Calculated properties

Within r2SCAN, an In atom (bonded to 5 O; 3.97 Å from the defect) at an O vacancy (charge 0; the missing O was bonded to 3 In; nearest metals In at 1.7 Å, In at 2.1 Å, In at 2.3 Å, In at 3.3 Å and In at 4.0 Å) in In₂O₃ in the amorphous phase (remark: such values missed their lab check, which had only other elements; a learned potential made the glass; the structure isn't a minimum in HSE06; it may ionize in a larger cell) is found to have a ¹¹⁵In NMR quadrupolar coupling parameter C_Q of -100 MHz and a η_Q of 0.52.

Within r2SCAN, an In atom (bonded to 5 O at 2.10 to 2.20 Å) in a-InGaZnO (In:Ga:Zn = 2:1:3) (quenched, defect-free, sample ID 2) (remark: such values missed their lab check, which had only other elements; a learned potential made the glass) is found to have a ¹¹⁵In NMR quadrupolar coupling parameter C_Q of 239 MHz and a η_Q of 0.67.